{"formula": "non-crystalline Al2SiO5", "case": "reaction Al-O + NH3 → Al-NH2 + H-O of one molecule with one Al-O bond, at one 1.72 Å bond picked for a low transition state and for a low product, with the attacked Al bonded to 4 O, and the leaving O to 2 Al at an angle of 169° to the bond, in the product", "xc": "r²SCAN+rVV10", "remark": "a learned potential made the glass; other bonds change too; the attacked bond doesn't fully break", "Bader charge of the attacked Al [e]": 2.48, "Bader charge of the leaving O [e]": -1.52, "Bader charge of the molecule's N [e]": -1.68, "Bader charge of the transferred H [e]": 0.66}